Calculated properties

Task: estimate the r2SCAN+rVV10 result for hexagonal BN(0001) with an α-CaF2(111) overlayer.
Answer: ideal work of separation 0.28 J/m^2, minimum distance across the interface d_min 2.92 Å and interface dipole potential step ΔV 0.31 eV

Q: What does r2SCAN+rVV10 give for CuZn(110)/4H-structured SiC(11−20) (remark: this method failed its lab check)?
A: The ideal work of separation is 2.31 J/m^2, the work of adhesion (capped at twice the metal surface energy) is 2.31 J/m^2 and the contact angle is 64 degrees.

Task: estimate the r2SCAN+rVV10 result for orthorhombic ScAlO3(001) with an orthorhombic Cu3Sn(100) overlayer (remark: this method failed a lab check: work of separation).
Answer: ideal work of separation 0.93 J/m^2

Q: What does r2SCAN+rVV10 give for tetragonal BaTiO3(100) with a double perovskite Ca3WO6(001) overlayer?
A: The ideal work of separation is 2.97 J/m^2, the minimum distance across the interface d_min is 1.82 Å and the interface dipole potential step ΔV is -1.91 eV.

Task: estimate the r2SCAN+rVV10 result for orthorhombic perovskite BaTiO3(100) with a NaCl-type NdN(100) overlayer.
Answer: ideal work of separation 1.46 J/m^2, minimum distance across the interface d_min 1.88 Å and interface dipole potential step ΔV -1.97 eV

Task: estimate the r2SCAN+rVV10 result for tetragonal CdSnP2(110) with a full-Heusler Co2MnSn(110) overlayer (remark: this method failed a lab check: work of separation).
Answer: ideal work of separation 2.28 J/m^2

Q: What does r2SCAN+rVV10 give for rhombohedral Sb(0001) with a cubic ScAl3(111) overlayer?
A: The ideal work of separation is 0.88 J/m^2, the minimum distance across the interface d_min is 2.79 Å and the ΔΦ (ScAl3 relative to Sb) is 0.10 eV.

Q: What does r2SCAN+rVV10 give for P-4m2 AlInP2(001) [zincblende (100)] on I4/mcm SrS2(112)?
A: The ideal work of separation is 0.92 J/m^2, the minimum distance across the interface d_min is 2.52 Å and the interface dipole potential step ΔV is 0.91 eV.